First-principles data

| compound | case | functional | Hirshfeld partial charge on nickel [e] | Hirshfeld charge on each N,N'-dimethylacetamidinato ligand [e] | unpaired spin population on nickel from Hirshfeld analysis | Hirshfeld spin population on each N,N'-dimethylacetamidinato ligand |
|---|---|---|---|---|---|---|
| gaseous Ni(Me-amd)2⁻ | doublet, anion of: bis(N,N'-dimethylacetamidinato)nickel | ωB97X-D3(BJ) | 0.06 | -0.53 | 0.93 | 0.04 |